Calculated properties

compound, symmetry, system, theory, mean atomic volume [Å^3/atom]
RbKAuAs, P21/m, -1.5% biaxial strain in the (010) plane, DFT (r2SCAN), 30.8